Within DFT (r2SCAN), the (0 2 1) surface plane of orthorhombic ScTiN [#65] is found to have a surface energy of 1.83 J/m2.

Within DFT (r2SCAN), the (1 0 1) surface plane of monoclinic La7YO12 [#15] is found to have a surface energy of 0.94 J/m2.